Calculated properties

Crystal, Symmetry, Method, Shear elastic modulus [GPa], Modulus of elasticity in tension [GPa]
HfSe4Te, P2/m, r2SCAN+D4, 19, 47
LiRh2Si2, P4/mbm, DFT-PBEsol, 77, 202